First-principles data

| Crystal | Theory | Result |
|---|---|---|
| RuAl(110)–baddeleyite-structured ZrO2(111) interface | r2SCAN+rVV10 with HSE06 band edges | n-type Schottky barrier 1.66 eV |
| AlGaN (Al content 43.75%)/AlGaN (Al content 6.25%) heterojunction grown on GaN(10−10) | HSE06 + SOC | CBO (Al0.0625Ga0.9375N relative to Al0.4375Ga0.5625N) -0.376 eV; calculated band gap of Al0.4375Ga0.5625N 3.911 eV; calculated band gap of Al0.0625Ga0.9375N 3.323 eV |
| P4/nmm NdSF(001) on P63mc InN(10-10) | r2SCAN+rVV10 | ideal work of separation (W_sep) 0.89 J m-2; minimum atom–atom distance between film and substrate 2.49 angstrom; interfacial dipole shift 1.59 eV |
| TaB2(10-11) on Ba3In2O6(001) | r2SCAN+rVV10 | minimum atom–atom distance between film and substrate 1.47 angstrom; interfacial dipole shift 1.99 eV |